## gaseous AlH2(NH2), name: amidodihydridoaluminium
binary-encounter-Bethe (BEB) theory on G0W0 levels//ωB97X-D3(BJ) results
remark: not checked against measurements
total ionization cross section at an incident electron energy of 12 eV: 0.302 Å²
total ionization cross section at an incident electron energy of 15 eV: 1.28 Å²
total ionization cross section at an incident electron energy of 20 eV: 3.00 Å²
total ionization cross section at an incident electron energy of 30 eV: 5.15 Å²
total ionization cross section at an incident electron energy of 50 eV: 6.61 Å²
total ionization cross section at an incident electron energy of 70 eV: 6.76 Å²

## rock salt AlN with Ca on 4.17% of the cation sites and Ge on 4.17% of the cation sites, stress-free, one quasi-random Al44Ca2Ge2N48 cell
r²SCAN results
remark: the same calculation in r2SCAN+rVV10 missed its lab check
energy relative to the wurtzite phase: 394.0 meV per formula unit

## Te at the Σ3 (111)[1-10] symmetric tilt grain boundary in fcc Cu, one solute atom per 0.66 nm²
RPBE results
remark: only its sign in r2SCAN was checked against measurements
change in ideal work of separation per segregant atom, Rice-Wang thermodynamic model, segregant remaining at its as-fractured site (negative if embrittling): -2.15 eV

## O vacancy near the interface between amorphous HfO2 and monolayer WS2, HfO2 on top, 1.1 Å from interface 1 on the amorphous HfO2 side
TASK results
remark: one site in one model; shallow levels aren't counted; the defect moves or rebonds away from this site; a lower structure may be missing
thermodynamically stable charge state over the entire 1L-WS2 band gap: 2 e

## SiHI2 adsorbed on the Si-terminated Mo3Si(110) surface pre-covered by 4.4 Cl nm⁻², 1.35 nm² surface supercell
rev-vdW-DF2 results
remark: the layer rearranges into a higher form than its reference, and a lower one may exist
nearest surface Mo distance from adsorbate I: 2.92 angstrom
nearest surface Mo distance from adsorbate Si: 2.47 angstrom
max. I-Si bond length (adsorbate): 2.67 angstrom
Si–H bond length in the adsorbate: 1.50 angstrom

## bare (111)-oriented rhodium surface, surface Rh atom (bonded to 9 Rh, and to Si of the adsorbate; 0.1 Å above the adsorbate-free surface's top heavy atom) beside reacted SiHCl3 (split into Cl2Si (on Rh), H (on Rh) and Cl (on Rh)), adsorbed at an areal density of 1.01/nm²
r2SCAN on r2SCAN+rVV10 geometries results
remark: other products may be lower
ground-state Bader charge of Rh: -0.40 e
q_Bader(Rh) with the core hole (hole charge included): -0.44 e

## ZrO2(-111) (monoclinic, fluorinated surface, 18.0 F/nm²), reaction Zr* + 4 F* + 4 H2O(g) → Zr vacancy + Zr(OH)4(g) + 4 HF(g) at a top Zr atom (originally bonded to 6 F; already out on the surface, 6.4 Å from its lattice site), restructured surface, 1.33 nm² supercell
RPBE//r2SCAN+rVV10 results
remark: r2SCAN+rVV10 missed its lab check on which materials etch; the surface has many rebuilt forms, and lower ones may exist; the surface is metastable, as it has a lower form
overall energy of reaction per atom etched: 3.40 eV

## a-SiO2/a-InGaZnO4 stack, O atom (bonded to 1 Si at 1.65 Å and 2 In at 2.15 to 2.18 Å; 3.9 Å from the defect's centre; 1.5 Å into the amorphous SiO2 from the interface) at an O vacancy with added H (charge +3; 1.8 Å into the amorphous InGaZnO4 from the interface) in a stack
HSE06 ΔSCF results
remark: atoms' shifts narrowly missed their lab check; one small model of the interface; includes a wider rearrangement of the stack; atoms move off their sites; the passivant doesn't stay bonded at the defect; a lower structure may be missing
O 1s core-level shift relative to the same atom in the defect-free structure: 1.19 eV